First-principles data

formula, symmetry, theory, remark, result
tetragonal GaAg3Sc4, "P4/mmm, no. 123", r2SCAN, -, ε_2^inter(0.5 eV) 67; ε_2^inter(0.75 eV) 25; ε_2^inter(1 eV) 19; ε_2^inter(1.25 eV) 17; ε_2^inter(1.5 eV) 15; ε_2^inter(2 eV) 10
monoclinic YTmRb2Te4, "P2/m, no. 10", r2SCAN+rVV10 shifted to the HSE06 gap, 4f levels left out, "theoretical absorption edge offset above E_g 0.96 eV; direct absorption onset at α = 10 μm⁻¹ 3.00 eV; direct contribution to the absorption coefficient at 589 nm 0.0087 per μm; ideal solar cell efficiency η (thickness L = 0.5 μm, direct absorption) 4.1 %"
NiCu5Al2, P4/mmm, r2SCAN, -, average volume per atom 12 Å3/atom
tetragonal PtNi3Y2As4, "P-4m2, no. 115", r2SCAN, -, Ni–As nearest-neighbor distance 2.30 Å; Pt–As nearest-neighbor distance 2.49 Å; Y–As nearest-neighbor distance 3.12 Å
tetragonal PaDyN2Se, "I4mm, no. 107", r2SCAN shifted to the HSE06 gap, -, n(E ⊥ c) at 589 nm 3.28; index of refraction along c at a wavelength of 589 nm 2.92
monoclinic GaNi4Ta, "C2/m, no. 12", r2SCAN, -, unscreened Drude plasma frequency ħω_p 3.42 eV; minimum unscreened plasma energy over polarizations 2.99 eV; energy of the lowest-lying plasmon 16.86 eV; solar absorptance at zero transmittance 44 %; visible light transmittance of a 10 nm film 24 %; hyperbolic bandwidth 0.00 eV
Sr2Ir3InGa4, P-4m2, r2SCAN, -, mean net atomic charge of Sr from Bader analysis 1.40 e; mean net atomic charge of Ir from Bader analysis -1.37 e; mean net atomic charge of In from Bader analysis 0.19 e; mean net atomic charge of Ga from Bader analysis 0.28 e
monoclinic SiTeSe, "C2/m, no. 12", r2SCAN+rVV10, -, mean net atomic charge of Si from Bader analysis 1.35 e; mean net atomic charge of Te from Bader analysis -0.21 e; mean net atomic charge of Se from Bader analysis -1.14 e
rutile-type IrO2, -, r2SCAN, -, reflectivity for light of wavelength 450 nm 16 %; reflectivity for light of wavelength 550 nm 13 %; reflectivity for light of wavelength 633 nm 22 %; reflectivity for light of wavelength 650 nm 24 %
trigonal Ga6Hf10N, "P-31m, no. 162", r2SCAN, -, gallium electric field gradient (V_zz) 6.08 ×10²¹ V/m²; electric field gradient asymmetry η at the gallium nucleus 0.06; modulus of the gallium nuclear quadrupole coupling e²Qq/h 25.1 MHz; highest zero-field quadrupole resonance frequency of the Ga nuclei 12.6 MHz; nitrogen electric field gradient (V_zz) 0.20 ×10²¹ V/m²; electric field gradient asymmetry η at the nitrogen nucleus 0.00
tetragonal Al4CuCa2Ge2, "I4/mmm, no. 139", r2SCAN, -, per-atom electron population of the occupied Cu(3d) states 9.7; E_F-referenced center of mass of the occupied Cu 3d partial DOS -4.90 eV; per-atom electron population of the occupied Al(3p) states 2.2; E_F-referenced center of mass of the occupied Al 3p partial DOS -4.53 eV; per-atom electron population of the occupied Ge(4s) states 1.5; E_F-referenced center of mass of the occupied Ge 4s partial DOS -8.91 eV
AgSbF6, Ia-3, r2SCAN, -, per-atom electron population of the occupied F(2p) states 5.6; DOS-weighted average of E − E_VBM over occupied F 2p states -4.06 eV
triclinic BOS, "P1, no. 1", r2SCAN+rVV10 shifted to the HSE06 gap, -, "theoretical absorption edge offset above E_g 1.11 eV; direct absorption onset at α = 10 μm⁻¹ 3.31 eV; direct contribution to the absorption coefficient at 589 nm 0.00 per μm; ideal solar cell efficiency η (thickness L = 0.5 μm, direct absorption) 1.4 %"
monoclinic NpAgBaO5, "C2/c, no. 15", r2SCAN shifted to the HSE06 gap + SOC, -, n(589 nm) at 15° from the a axis 2.26; refractive index n for 589 nm light polarised at 41° to the c axis 2.40; refractive index along the b axis at 589 nm 2.44
tetragonal TbOAt, "P4/nmm, no. 129", HSE06, 4f levels left out, theoretical direct gap E_g^dir 3.92 eV; theoretical fundamental gap including spin–orbit effects 2.95 eV; theoretical minimum direct band gap with spin-orbit coupling 3.07 eV
CeCo4B4-type Rh4HoB4, -, r2SCAN, -, unscreened Drude plasma frequency ħω_p 3.74 eV; minimum unscreened plasma energy over polarizations 3.21 eV; plasmonic quality factor −ε_1/ε_2 at 633 nm 0.03; solar absorptance at zero transmittance 44 %; visible light transmittance of a 10 nm film 24 %; average interband ε₂ between 800 and 2500 nm 32
Cs2SrV2O7, C2/c, r2SCAN, -, modulus of the strontium nuclear quadrupole coupling e²Qq/h 26.0 MHz; highest zero-field quadrupole resonance frequency of the Sr nuclei 4.13 MHz; vanadium electric field gradient (V_zz) 4.70 ×10²¹ V/m²; electric field gradient asymmetry η at the vanadium nucleus 0.23; modulus of the vanadium nuclear quadrupole coupling e²Qq/h 5.90 MHz; highest zero-field quadrupole resonance frequency of the V nuclei 1.26 MHz
orthorhombic In3Pd4Y2, "Cmce, no. 64", r2SCAN, -, mean net atomic charge of Y from Bader analysis 1.73 e; mean net atomic charge of Pd from Bader analysis -1.00 e; mean net atomic charge of In from Bader analysis 0.18 e
orthorhombic In2Eu3P4, "Pnnm, no. 58", r2SCAN+rVV10, -, DOS(E_F) 0.14 per eV per atom
tetragonal Ga2Ir4SrGe4, "I-42m, no. 121", r2SCAN, -, average volume per atom 18 Å3/atom
BiScS3, R3c, r2SCAN, -, ∂E_g/∂p -3.4 meV/GPa; theoretical V(dE_g/dV) 0.21 eV; theoretical volume deformation potential of the minimum direct band gap 0.22 eV; bulk modulus under hydrostatic loading 62.4 GPa
monoclinic C19H17BrO2, "P2_1, no. 4", r2SCAN+rVV10, -, m_h* along a 16 m_0
Y2Cu3AlGe4, P-4m2, r2SCAN, -, per-atom electron population of the occupied Ge(4s) states 1.4; E_F-referenced center of mass of the occupied Ge 4s partial DOS -9.40 eV; per-atom electron population of the occupied Ge(4p) states 3.2; E_F-referenced center of mass of the occupied Ge 4p partial DOS -3.90 eV
orthorhombic Cu4Tm3Si4, "Immm, no. 71", r2SCAN, -, shortest Si–Si distance 2.40 Å; Cu–Si nearest-neighbor distance 2.42 Å; Tm–Si nearest-neighbor distance 2.88 Å; Tm–Cu nearest-neighbor distance 2.90 Å
orthorhombic Pd2Rh3Nb3, "Immm, no. 71", r2SCAN, -, per-atom electron population of the occupied Nb(4d) states 4.1; E_F-referenced center of mass of the occupied Nb 4d partial DOS -2.68 eV; per-atom electron population of the occupied Rh(4d) states 8.2; E_F-referenced center of mass of the occupied Rh 4d partial DOS -2.99 eV; per-atom electron population of the occupied Pd(4d) states 9.2; E_F-referenced center of mass of the occupied Pd 4d partial DOS -3.55 eV
rhombohedral MoCaF6, "R-3, no. 148", r2SCAN + SOC, -, magnetic anisotropy constant K -4.38 MJ/m³; E_MCA -3.6 meV per magnetic atom; spin contribution to the magnetization 0.18 T
tetragonal AlZn3Ni4, "P4/mmm, no. 123", r2SCAN, -, ε_2^inter(3 eV) 7.0; ε_2^inter(5 eV) 8.0
hexagonal RbSrCO3F, "P-6m2, no. 187", r2SCAN, -, electron DOS effective mass 0.58 m_0; 300 K effective density of conduction-band states N_C 1.1e+19 cm⁻³; energy of the next conduction band above the lowest one 1.85 eV; effective hole mass 2.2 m_0; hole DOS mass m_dh 5.2 m_0; hole effective density of states (Nv) at 300 K 3e+20 cm⁻³
triclinic C17H13N3O2S, "P-1, no. 2", r2SCAN+rVV10, -, H–O nearest-neighbor distance 1.05 Å; C–H nearest-neighbor distance 1.08 Å; C–O nearest-neighbor distance 1.22 Å; C–N nearest-neighbor distance 1.33 Å; shortest C–C distance 1.38 Å; C–S nearest-neighbor distance 1.75 Å
cubic InCu4Mn, "F-43m, no. 216", r2SCAN, -, shear modulus 50.4 GPa; modulus of elasticity in tension 133 GPa; Poisson's ratio σ 0.32; volumetric mass density 8.53 g cm⁻³; bulk modulus under hydrostatic loading 126 GPa; universal elastic anisotropy index 0.16
tetragonal Au8Cu4Y, "I4/mmm, no. 139", r2SCAN, -, real relative permittivity (n² − k²) at 633 nm -12; imaginary part of the relative permittivity at 633 nm 9.8
orthorhombic BiSbTe, "Pnma, no. 62", r2SCAN+rVV10, -, solar absorptance at zero transmittance 43 %; visible light transmittance of a 10 nm film 16 %; hyperbolic bandwidth 0.00 eV; average interband ε₂ between 800 and 2500 nm 21